| crystal | case | functional | Wiberg bond index (WBI) for the Sn-O bond to the departing group | IAO partial charge of the central Sn [e] | IAO partial charge of the leaving oxygen atom [e] |
|---|---|---|---|---|---|
| intermediate for aqueous cleavage of the Sn-O bond in the Sn(OH)F$_2$-OSn(OH)$_3$ cluster model of SnO$_2$ by HF in the presence of H$_3$O⁺ | 3 further explicit waters, etchant at 1 mol/L, its parts already together, a path on which the metal first binds the new group; at this point: with the bond whole and a new group other than water on the metal | ωB97M-V/SMD//B3LYP-D4 | 0.40 | 2.10 | -0.84 |
| the second transition state in the aqueous cleavage of the Sn-O bond of SnF3-OSi(OH)3 (a cluster model of a silicate of Sn) by HF with H3O⁺ | 3 further explicit waters, etchant at 1 mol/L, its parts already together, a path on which the metal first binds the new group; at this point: H transfer | ωB97M-V/SMD//B3LYP-D4 | 0.41 | 2.14 | -0.93 |
| Sn(OH)$_3$-OSn(OH)$_3$ cluster model of SnO$_2$ at the third transition state of tin–oxygen bond scission by HF$_2$⁻ in water | 2 further explicit waters, etchant at 1 mol/L, a path on which the metal first binds the new group; at this point: Sn-O breaks | ωB97M-V/SMD//B3LYP-D4 | 0.05 | 2.03 | -0.90 |